{"formula": "Fe5ZrSi3", "sg": "P4/mmm, no. 123", "case": "double counting: fixed, kelvin: 600", "xc": "r²SCAN+DMFT at 600 K with a fixed double counting, paramagnetic", "largest instantaneous local moment along one axis by DMFT [μB]": 2.19}